Simulation summary

We ran DFT-LDA on a 2D form of 3R-MoS$_{2}$ in #160 (3 layers) (remark: doubtful) and found that its electron affinity is 4.63 eV. Experiment gives MoS2 (P63/mmc) an electron affinity of 4 eV.
We ran r2SCAN+D3(BJ)-ATM on a neutral Ga vacancy in delafossite CuGaO2 in R-3m (28-atom cell, from the pure elements) and found that its formation energy is 6.40 eV.
We ran GGA-PBE on a silicon dopant on a gallium site (site 2 of 2) in GaAl$_{2}$As$_{3}$ (gallium aluminum arsenide) in #156 (1 in 8) and found that its calculated widest gap near the Fermi level is 0.611 eV and its calculated gap between filled and empty levels is 0.000 eV.
We ran PET-OMat-S (machine-learned potential) on a neutral vacancy on the nitrogen sublattice (site 2 of 2) in BN in #187 (36-atom cell, N-rich) (remark: doubtful: it includes the strain energy of another functional's geometry) and found that its formation energy is 7.21 eV.
When Y2VPO8 in I-4m2 is calculated with SevenNet-l3i5 (machine-learned potential), the shear modulus (Hill average) is 48.48 GPa, the Young's modulus (Hill average) is 129.1 GPa, the highest zone-centre vibration of the computed cell is 986.1 cm⁻¹, the Poisson's ratio (Hill average) is 0.332, the longitudinal speed of sound in a polycrystal is 6.864 km/s and the transverse speed of sound in a polycrystal is 3.446 km/s.
When the (100) surface of CaTa2O6 in P42/mnm (9.8 Å film) is calculated with HSE, the calculated smallest direct gap is 4.394 eV.
When a gallium dopant on a zinc site in Zn$_{2}$SiO$_{4}$-II (1 in 8) is calculated with PBE+D3 (remark: doubtful: it includes the strain energy of another functional's geometry), the substitution energy is 1.03 eV.
When MnP-type PdSi is calculated with GGA-PBEsol, the formation energy is -0.62 eV/atom. Experimentally, it has a formation enthalpy of -57.8 kJ/mol.
We ran PET-OMAD-S (machine-learned potential) on BAl$_{2}$InSb$_{2}$As$_{2}$ in #38 and found that its formation energy is 0.06 eV/atom.
We ran GGA-PBEsol on a neutral vacancy on the cesium sublattice in elpasolite InAgCs$_{2}$Cl$_{6}$ (30-atom cell) and found that its mean outward shift of the defect site's first shell of neighbours is 0.064 Å and its largest shift of a host atom is 0.105 Å.
When a neutral vacancy on the fluorine sublattice (next to 2 Mn and 1 Zn) in MnZnF$_{4}$ (manganese zinc fluoride) in #65 (24-atom cell) is calculated with GGA-PBE, the net spin moment of the cell is 19 μB and the largest spin moment on one atom is 4.563 μB.
When a neutral O vacancy in rutile GeO2 in P42/mnm (48-atom cell) is calculated with PBEsol0, the calculated widest gap near the Fermi level is 3.566 eV and the calculated gap between filled and empty levels is 3.566 eV. When undoped GeO2 (rutile, P42/mnm) is measured, the band gap is 4.68 eV.
When a (11$\bar{2}$0)-oriented surface of HfZrC$_{2}$ (hafnium zirconium carbide) in #166 (9.9 Å film) is calculated with PET-OMat-S (machine-learned potential), the surface energy is 3.15 J/m2.
When hexagonal close-packed Pd is calculated with DFT-LDA, the density of states within about 0.2 eV of the Fermi level is 2.303 states/eV per atom and the mean Fermi velocity is 2.525 10⁵ m/s.
We ran MACE-MPA-0 (machine-learned potential) on Sn2Si2Ge3C in Fmm2 and found that its volume is 21.4 Å³/atom.
We ran WC on a (010)-oriented surface of Ga$_{3}$AsN$_{2}$ in #36 (8.9 Å film) and found that its electron affinity is 4.03 eV.
When a (001) slab of SrSnP (strontium tin phosphide) (about 9 Å thick (on the ordered crystal's own axes), with Pb for the outermost Sn) is calculated with WC, the density of states within about 0.2 eV of the Fermi level is 0.566 states/eV per atom.
We ran DFT-LDA on a (001)-oriented surface of C54 TiSi$_{2}$ (10.7 Å film) and found that its density of states within about 0.2 eV of the Fermi level is 0.596 states/eV per atom.
We ran WC on a (11$\bar{2}$0)-oriented surface of Sc$_{2}$CS in #156 (5.7 Å film) and found that its electron affinity is 2.47 eV.
When a sheet of SnPb3O4 in I4mm (1 layer) is calculated with r2SCAN+rVV10 (remark: doubtful), the electron affinity is 1.60 eV.
When TaTiC$_{2}$ (tantalum titanium carbide) in #123 is calculated with LDA (VWN), the density of states within about 0.2 eV of the Fermi level is 0.299 states/eV per atom and the mean Fermi velocity is 6.879 10⁵ m/s.
We ran Stillinger-Weber (force field) on CdHg3S2Te2 in Cmm2 and found that its volume is 29.1 Å³/atom.
We ran LDA (VWN) on 1T-TaS$_{2}$ in #164 and found that its density of states within about 0.2 eV of the Fermi level is 0.528 states/eV per atom and its mean Fermi velocity is 5.058 10⁵ m/s.
We ran r²SCAN on the (101) surface of LaCo2Ge2 in I4/mmm (11.4 Å film) and found that its density of states within about 0.2 eV of the Fermi level is 0.838 states/eV per atom.
When a tantalum dopant on a hafnium site (site 1 of 2) in Hf$_{4}$WC$_{5}$ (hafnium tungsten carbide) in #166 (1 in 12) is calculated with GGA-PBEsol, the lattice constant a is 3.208 Å, the lattice constant c is 39.31 Å, the mean distance from the doped site to its 6 nearest neighbours is 2.246 Å and the change in volume per atom is -0.595 %.
When GaInSeTe in #160 is calculated with HSE (remark: doubtful: the step to a band edge, which was taken from another method's bands, may not hold here), the calculated band gap is 0.44 eV.
We ran r²SCAN on GaAl$_{2}$In$_{3}$P$_{2}$As$_{4}$ in #5 and found that its calculated band gap is 1.01 eV.
When a (0001)-oriented surface of CrSi2-type TaGe$_{2}$ (11.2 Å film) is calculated with GGA-PBE (remark: doubtful: it includes the strain energy of another functional's geometry), the surface energy is 1.67 J/m2.
We ran HSE06@PBE on CaLiAs in P-62m and found that its calculated band gap is 2.16 eV.
We ran GGA-PBEsol on a (110) slab of TaC (tantalum carbide) (about 8 Å thick, with Zr for the outermost Ta) and found that its work function is 3.21 eV.
We ran GGA-PBE on W$_{2}$MoSi$_{6}$ (tungsten molybdenum silicide) in #21 (remark: doubtful: it includes the strain energy of another functional's geometry) and found that its formation energy is -0.33 eV/atom.
We ran GGA-PBEsol on LaScTaNbO8 in I-4 (remark: doubtful: the cell and its end members may not have kept one structure) and found that its energy of mixing from LaScTa2O8 and LaScNb2O8 in the I-4 structure is -1.092 meV/atom.